Simulation summary

- monoclinic Sr2Hf3O8 [No. 12], Fe-on-Hf substitution (Fe_Hf), Wyck. 4h, x/a = 0, y/b = 0.26, z/c = 0.5: r2SCAN with HSE06 band edges zero-phonon line for electron capture in charge state 0 3.93 eV, lattice reorganization energy λ (e⁻ capture, initial q = 0) 1.27 eV, mean phonon energy E_ph for capture of an electron by the 0 charge state 70 meV, emission peak energy for radiative electron capture in charge state 0 2.66 eV, emission bandwidth at 300 K for electron capture by a center of charge 0 0.75 eV
- titanite-type CaAlTaO5, W-on-Ta substitution (W_Ta): r2SCAN with HSE06 band edges (remark: further charges may be stable) zero-phonon transition energy for hole capture by the q = 0 defect 4.05 eV, relaxation energy for hole capture in charge state 0 1.22 eV, average phonon energy for hole capture in charge state 0 85 meV, classical NMP hole-capture barrier (initial charge state 0) 1.64 eV, luminescence band maximum for radiative capture of a hole by the defect with charge 0 2.83 eV, PL band width W(300 K) for hole capture by the 0 state 0.79 eV